Task: estimate the PBE0-D3(BJ)/SMD//B3LYP-D4 result for HF-mediated Si–N bond cleavage in the SiF₃-NHSiH₃ cluster model of SiN_x in water (no additional explicit waters, 1 M etchant, associative pathway) (remark: this method missed its lab check; the change with temperature is unreliable; ωB97M-V's Si-N barriers are far below those from measured etch rates).
Answer: base-10 logarithm of the per-bond Eyring rate in s⁻¹ at 80 °C and an etchant concentration of 1 mol L⁻¹ 0.2

Task: estimate the r2SCAN+rVV10//rev-vdW-DF2 result for solid Cd2(S2CNEt2)4 (molecular crystal, space group P21/c, 2 formula units per primitive cell) (remark: the same calculation in rev-vdW-DF2 missed its lab check on differences between like compounds; melting and decomposition are ignored).
Answer: common logarithm of the equilibrium vapor pressure in Pa at 200 °C -0.6

Q: What does ωB97M-V/SMD//B3LYP-D4 with no outer waters give for the aqueous equilibrium [Ti(H2O)6]³⁺ + HPO4²⁻ ⇌ [Ti(H2PO4)(OH)(H2O)4]⁺ + H2O (ligand, in any protonation state: phosphate) (remark: this method missed its lab check; the method's mean absolute error on like measurements is 9.3 log units)?
A: The log K for binding at 25 °C is 25.4 and the standard-state reaction Gibbs free energy (25 °C) is -144.8 kJ/mol.

Task: estimate the r2SCAN molecular dynamics result for one impact of a neutral 25 eV Ar atom on 4H-polytype SiC(0001) with a full layer of H, one on each top Si atom (impinging along the normal, aimed 0.1 Å from the highest Si, with the line 0.10 Å from an H atom 1.5 Å over the top and 0.10 Å from an Si atom in the top level, surface at 0 K) (remark: one trajectory, not a mean).
Answer: maximum H recoil energy in the slab 6.39 eV

Task: estimate the G0W0@ωB97X-D3(BJ)//ωB97X-D3(BJ) result for gaseous Ir(thd)(CO) (name: carbonyl(2,2,6,6-tetramethyl-3,5-heptanedionato)iridium) (remark: not checked against measurements).
Answer: BE of occupied level 19 (levels counted from the highest, degeneracies grouped) 15.3 eV, BE of occupied level 20 (levels counted from the highest, degeneracies grouped) 15.4 eV, BE of occupied level 21 (levels counted from the highest, degeneracies grouped) 16.1 eV, BE of occupied level 22 (levels counted from the highest, degeneracies grouped) 16.9 eV, BE of occupied level 23 (levels counted from the highest, degeneracies grouped) 17.0 eV and BE of occupied level 24 (levels counted from the highest, degeneracies grouped) 17.6 eV

Q: What does ωB97M-V/SMD//B3LYP-D4 with no outer waters give for the ligand substitution [Co(H₂O)₆]²⁺ + C₁₀H₈N₂ ⇄ [Co(C₁₀H₈N₂)(H₂O)₄]²⁺ + 2 H₂O in aqueous medium (ligand, in any protonation state: 2,2′-bipyridine) (remark: this method missed its lab check; the method's mean absolute error on like measurements is 9.3 log units)?
A: The log K for binding at 25 °C is 9.9 and the standard-state reaction Gibbs free energy (25 °C) is -56.2 kJ/mol.

Task: estimate the LAK with a full core hole on r2SCAN geometries result for an O atom (neighbours Zn at 2.01 Å (which has 4 O), Zn at 2.04 Å (5 O), In at 2.16 Å (6 O), In at 2.17 Å (5 O)) in amorphous InZnO_x (In/Zn = 1/2) (no defects, quench #6, broadening = 1 eV, energy calibrated to expt. ZnO peak) (remark: such values missed their lab check; a learned potential made the glass).
Answer: X-ray absorption onset E_onset at the O K edge (0.25 Mb criterion) 531.78 eV, intensity-weighted mean energy of the O K-edge absorption (528–548 eV) 538.41 eV, E_peak (O K-edge XAS, peak 1 of 2) 533.7 eV and hν at the 2nd of 2 O K-edge absorption maxima 537.4 eV

Q: What does HSE06 on r2SCAN geometries give for an O atom (bonded to 2 In and 1 Ga; 2.85 Å from the defect) at an O vacancy (charge 0; the missing O was bonded to 2 In and 1 Ga; nearest metals In at 1.9 Å, In at 2.1 Å, Ga at 2.1 Å, In at 3.4 Å and In at 3.5 Å) in amorphous InGaO_x (In/Ga = 3/1) (remark: such values missed their lab check; a learned potential made the glass; it may ionize in a larger cell)?
A: The C_Q(¹⁷O) is 6.02 MHz.

Q: What does DFT-PBEsol give for palladium as a solute on the (111) face of Cu in #225 (stepped (557) surface, unreconstructed, close-packed {100}-faceted steps, 12.4 Å terraces, atomic Pd adsorbed at fcc terrace sites 7.6 Å apart parallel to the step)?
A: The vertical distance above the unrelaxed terrace plane is 1.85 Å and the shortest Pd-Cu interatomic distance is 2.43 Å.

Q: What does G0W0@ωB97X-D3(BJ)//ωB97X-D3(BJ) give for gaseous Rh(PMe3) (name: (trimethylphosphine)rhodium) (remark: not checked against measurements)?
A: The BE of occupied level 13 (levels counted from the highest, degeneracies grouped) is 17.7 eV, the BE of occupied level 14 (levels counted from the highest, degeneracies grouped) is 22.3 eV and the BE of occupied level 15 (levels counted from the highest, degeneracies grouped) is 24.1 eV.

Q: What does CCSD(T)//PBE0-D3(BJ) give for the gas-phase reaction Zn(C2H5)2 → Zn(C2H5) + C2H5 (remark: not checked against measurements)?
A: The Δ_rH(298 K) is 290.4 kJ/mol.

Q: What does PBEsol ΔSCF on HSE06+D3(BJ) geometries give for a W atom (bonded to 5 Se at 2.50 to 2.52 Å; 2.6 Å from the defect's centre; 3.1 Å into the monolayer WSe2 from the other interface) at a Se vacancy (charge -1; spin moment 1 μB; 1.6 Å into the monolayer WSe2 from the interface) in a stack of amorphous HfO₂ film on a monolayer of WSe₂ (remark: atoms' shifts narrowly missed their lab check; one small model of the interface; the mean of any spin-split line)?
A: The W 4f core-level shift vs. the average line in pristine monolayer WSe₂ is -0.68 eV.

Task: estimate the ωB97M-V on a saddle from the learned potential OrbMol-v2 result for the gas-phase ligand exchange Ru(CH3)2Cl2 + Al(CH3)3 → Ru(CH3)3Cl + Al(CH3)2Cl (remark: not checked against measurements; DFT didn't confirm this saddle).
Answer: electronic energy change from the separated reactants to the transition structure on the singlet potential energy surface -44.8 kJ/mol

Q: What does DFT-r2SCAN give for Fᵢ in VC in #225 (most stable configuration, F on the site of a displaced C atom, 6 V and 4 C neighboring F, host C left off lattice positions) (remark: run without spin, though r2SCAN would give the crystal moments)?
A: The F Bader charge is -0.86 e and the V_Bader(F) is 9.1 Å³.

Task: estimate the DFT-r2SCAN result for an O atom (bonded to 1 Ga and 2 Zn; 3.05 Å from the defect) at interstitial H (charge +1; as a hydroxyl; nearest metals Zn at 2.4 Å, Ga at 2.4 Å, Zn at 2.5 Å, Zn at 2.7 Å and Ga at 2.9 Å) in amorphous GaZnO_x (Ga/Zn = 1/2) (remark: such values missed their lab check; a learned potential made the glass).
Answer: C_Q(¹⁷O) 4.88 MHz and electric field gradient asymmetry parameter 0.41

Q: What does r2SCAN+rVV10//rev-vdW-DF2 give for H loss from SiH₂Cl₂* to give SiHCl₂* and H* on the Si-terminated (110) facet of Mo₃Si already carrying 14.8 F adatoms per nm² (1.35 nm² surface supercell) (remark: the same calculation in rev-vdW-DF2 missed its lab check on clean surfaces' barriers; the layer has a lower arrangement that the search missed; the surface itself rearranges; counts from the reactant's rearranged layer; may include a further rebuilding of the surface)?
A: The transition-state energy relative to the gas-phase reactant is 1.00 eV.

Task: estimate the DD-PBE0 on HSE06 geometries result for a V_Ge-Sb_Ge pair in diamond-cubic Ge in #227 (at the measured lattice, charge -2, spin 1/2, about Cs symmetry, nucleus: Ge with 4 Ge at 2.46 to 2.53 Å, 2.53 Å from the atom with the most spin, mean of 2 alike) (remark: probably depends on the cell's size; the isotropic part lacks core polarization).
Answer: a_iso(⁷³Ge) -17.9 MHz and anisotropic ⁷³Ge hyperfine coupling constant b (A∥ = a + 2b) -2.83 MHz

Task: estimate the DFT-r2SCAN result for the P6₃mc phase of ZnO with 1.39% of its zinc atoms replaced by strontium (5.9×10²⁰ cm⁻³) (ordered doping, neutral 3m-symmetry centers, lattice parameters constrained to those of the undoped r2SCAN crystal) (remark: not checked against measurements).
Answer: interatomic distance from Sr averaged over its first nearest neighbors (1NN) 2.324 Å, shortest distance from Sr to an atom in its first coordination shell 2.315 Å, longest bond length around Sr 2.350 Å, Sr off-centering distance 0.04 Å and average distance from the original host atom to its nearest neighbors before substitution 1.973 Å

Task: estimate the r2SCAN+rVV10 result for Ti-doped polar orthorhombic Hf₀.₅Zr₀.₅O₂ (Pca2₁) with Ti on 12.5% of cation sites ((001)-oriented film at +2% epitaxial strain, biaxial, one Hf₁₄Zr₁₄Ti₄O₆₄ special quasirandom structure, uniform switching through the Pbcm phase, oxygen ions passing through the cation planes) (remark: not checked against measurements).
Answer: ΔE_sw (switching barrier) 147.4 meV per formula unit, energy of the switched state relative to the initial state, with the dopant sites unchanged 0.7 meV per formula unit and half of the polarisation reversal 2P_s along the c-axis 80.2 μC/cm²

Q: What does HISS give for a single oxygen vacancy near the interface between (100)-oriented orthorhombic Hf₀.₅Zr₀.₅O₂ and the amorphous Al₂O₃ beneath it (4.6 Å into the orthorhombic Hf0.5Zr0.5O2 from interface 2, at a site bonded to 1 Hf + 2 Zr, Fermi level at the VBM of orthorhombic Hf0.5Zr0.5O2, against O2 molecules) (remark: one site in one model; not checked against measurements)?
A: The ΔE_f, charge state +2 is -2.00 eV, the ΔE_f, charge state +1 is 2.18 eV, the ΔE_f, charge state 0 is 6.92 eV, the ΔE_f, charge state -1 is 12.91 eV and the ΔE_f, charge state -2 is 18.74 eV.

Task: estimate the DFT-HSE06 result for an O vacancy in amorphous Sn-Zn oxide (Sn:Zn = 2:1) (Fermi level at the conduction band minimum, against ½O2) (remark: a learned potential made the glass; not checked against measurements).
Answer: formation energy standard deviation among defect sites, charge +2 0.69 eV

Task: estimate the harmonic transition-state theory on r2SCAN+rVV10//rev-vdW-DF2 result for the reaction Ru(CH2CHCHCH2)(PhEt)* → Ru(PhEt)* + CH2CHCHCH2* on Ru(0001) precovered with 7.5 CO per nm² (1.59 nm² cell, PhEt: ethylbenzene) (remark: the same calculation in rev-vdW-DF2 missed its lab check on clean surfaces' barriers; an adsorbate's ring lies on the surface, and has nearly left its metal; an adsorbed state may be short-lived; a lower path may have been missed; only an estimate, as no saddle converged; may be too fast, as any rise to the separated fragments isn't counted).
Answer: 200 °C forward rate constant, log10(k/s⁻¹) -7.5, 300 °C forward rate constant, log10(k/s⁻¹) -3.1 and 400 °C forward rate constant, log10(k/s⁻¹) 0.0

Q: What does rev-vdW-DF2 give for one Zr dopant at a first-layer Mo lattice site of the Mo(111) slab?
A: The height of the zirconium atom over the uppermost atoms of the pristine surface is 0.31 Å, the Zr off-centering distance is 0.31 Å, the shortest Zr–Mo distance is 2.76 Å, the q_Bader(Zr) is 0.88 e and the Δr_max (host atoms) is 0.05 Å.

Q: What does DFT-r2SCAN give for InSb (F-43m) with Zn on 6.25% of the In sites (9.0×10²⁰ cm⁻³) (periodic array of neutral dopants, at the undoped r2SCAN+rVV10 lattice, no spin-orbit coupling) (remark: not checked against measurements)?
A: The ε_v − ε_F is 0.299 eV and the Fermi level position below the conduction band minimum is 0.417 eV.

Task: estimate the HSE06 on r2SCAN geometries result for heavily selenium-doped InN (P63mc, 6.25% of the nitrogen replaced, 2.0×10²¹ dopant atoms/cm³) (regularly spaced neutral dopants, constrained to the pristine r2SCAN cell, no SO coupling) (remark: this method missed its lab check).
Answer: Fermi level position with respect to the valence band edge (E_F − E_v) 2.644 eV, increase in the optical absorption threshold energy 2.263 eV, optical effective mass of the conduction electrons 0.517 mₑ and ω_p (unscreened) 2.31 eV

Q: What does r2SCAN with half a core hole give for an O atom (neighbours Ga at 1.85 Å (which has 4 O), Zn at 1.89 Å (4 O), In at 2.05 Å (5 O); 3.82 Å from the defect) at an O vacancy (charge +2; the missing O was bonded to 1 In and 2 Ga; nearest metals Ga at 1.7 Å, Ga at 2.1 Å, In at 2.8 Å, Zn at 3.0 Å and Ga at 3.4 Å) in amorphous 1:4:1 indium-gallium-zinc oxide (smeared by 1 eV, energy axis anchored to the peak position measured for ZnO) (remark: not checked against measurements; a learned potential made the glass)?
A: The peak absorption cross section at the oxygen K edge (1st peak out of 5) is 0.82 Mb, the maximum cross-section σ_max of O K-edge absorption peak 2 of 5 is 0.70 Mb, the O K-edge NEXAFS cross section at the 3rd of 5 maxima is 0.76 Mb, the O K-edge NEXAFS peak height (absolute cross section, 4th of 5 peaks) is 0.85 Mb and the O K-edge NEXAFS peak height (absolute cross section, 5th of 5 peaks) is 0.48 Mb.

Q: What does harmonic transition-state theory on optB88-vdW//rev-vdW-DF2 give for the elementary step Al(C₂H₅)₂Cl* + * → Al(C₂H₅)Cl* + C₂H₅* on Al-terminated Ni₂Al₃(101̄1) (remark: the same calculation in rev-vdW-DF2 missed its lab check on barriers)?
A: The 200 °C forward rate constant, log10(k/s⁻¹) is 9.1, the 300 °C forward rate constant, log10(k/s⁻¹) is 9.6, the 400 °C forward rate constant, log10(k/s⁻¹) is 9.9, the common logarithm of the rate constant of the back reaction in s⁻¹ per site, at 300 °C and unit coverages is 7.2 and the reactive sticking coefficient at 300 °C (log10) is 0.0.

Task: estimate the TASK on r2SCAN+rVV10 geometries result for Sb-doped 2H-MoS₂ (P63/mmc) with 2.08% of S sites substituted (7.7×10²⁰ cm⁻³) (layered bulk, neutral dopants in a periodic supercell, undoped r2SCAN+rVV10 lattice parameters, without SOC) (remark: the same calculation in HSE06 missed its lab check).
Answer: rigid-band optical mass of the undoped host at the same hole density 0.821 mₑ and unscreened plasma frequency ħω_p (rigid-band model of the undoped host, same hole density) 1.14 eV

Q: What does LAK on r2SCAN geometries give for an O atom (bonded to 1 In and 2 Ga; 3.23 Å from the defect) at an O vacancy holding two H (charge +2; as one H on metal and a hydroxyl; the missing O was bonded to 2 In and 2 Ga; nearest metals Ga at 1.9 Å, Ga at 2.4 Å, In at 2.5 Å, In at 3.0 Å and In at 3.4 Å) in amorphous 2:3:1 indium-gallium-zinc oxide (remark: such values missed their lab check; a learned potential made the glass)?
A: The C_Q(¹⁷O) is 5.07 MHz.

Task: estimate the HSE06 ΔSCF on r2SCAN+rVV10 geometries result for an F atom (bonded to Xe, and to Ti of the surface) of intact adsorbed XeF2 on OH-terminated anatase TiO₂(001) (4.7 terminal OH nm⁻²) (coverage = 0.78/nm2) (remark: not checked against measurements; the real surface's full reconstruction is left out; at best metastable, as a reacted form is lower; less sure, as electrons probably drifted into a level that the hole pulls down).
Answer: F 1s core-electron binding energy shift (ΔCEBE) relative to F bound to Xe in an isolated XeF₂ molecule -0.54 eV

Q: What does transition-state theory with Eckart tunneling on ωB97M-V//ωB97X-D3(BJ) give for the gas-phase proton-transfer reaction BBr₃ + (CH₃)₂NNH₂ → BBr₂NHN(CH₃)₂ + HBr (remark: this method missed its lab check on rates; overstated, as the saddle lies below the reactants)?
A: The log10 k_HPL at 100 °C (k in cm³/molecule/s) is -14.1, the log10 k_HPL at 200 °C (k in cm³/molecule/s) is -14.4, the log10 k_HPL at 300 °C (k in cm³/molecule/s) is -14.6 and the log10 k_HPL at 400 °C (k in cm³/molecule/s) is -14.7.

Task: estimate the r2SCAN with a full core hole result for the O atom (of those within 4 Å) whose 1s level changes most at an O vacancy (charge 0) in amorphous Ga-Zn oxide (Ga:Zn = 5:1) (remark: such values missed their lab check; a learned potential made the glass; some sites include a lasting rearrangement of the glass).
Answer: defect-induced shift of the O K-edge XANES centroid for the same atom (mean of 32 sites) -0.08 eV, O K-edge absorption centroid shift relative to the same atom without the defect, minimum over 32 sites -0.66 eV, shift in the center of gravity of the O K-edge absorption spectrum relative to the same atom in the defect-free structure, highest value among 32 sites 0.33 eV, O K-edge XAS centroid shift std. dev. (1σ, 32 sites) 0.23 eV, centroid shift of the O K-edge X-ray absorption, same atom with versus without the defect, mean over 3 sites bonded to 2 Ga -0.39 eV and defect-induced shift of the O K-edge XANES centroid for the same atom (mean of the 14 sites with 2 Ga + 1 Zn coordination) -0.01 eV